Computed values

| crystal | space group | functional | mean electron effective mass [m_e] |
|---|---|---|---|
| ordered Mg0.5Zn0.5GeO3 | R3, #146 | PBEsol | 0.28 |